First-principles data

crystal, space group, system, theory, strain energy [meV atom⁻¹], average in-plane stress (σxx + σyy)/2 (tensile > 0) [GPa]
TlO4Cl, F-43m, +1.5% biaxial strain in the (110) plane, SevenNet-l3i5 (machine-learned potential), 0.523, 0.279